Simulation summary

Formula & Symmetry & Case & Functional & net magnetic moment μ [μB per atom] \\
\hline
NiCoFe$_{2}$ & P4/mmm & -0.5% uniaxial strain parallel to [001] & LAK & 2.11 \\